Calculated properties

Calculations on monoclinic thallium tin oxide (Tl2SnO3) in C2/m with vdW-DF-cx yield a net moment of 0.00 μB per atom. Calculations on monoclinic vanadium molybdenum oxide (V2MoO8) in Pc with r2SCAN+rVV10 yield a net moment of 0.00 μB per atom. Calculations on monoclinic Cl3O2Pb2Tl in C2/m with r2SCAN+rVV10 yield a net moment of 0.00 μB per atom. With DFT-r2SCAN, we obtain for MgMoN2 in P63/mmc a net moment of 0.00 μB per atom.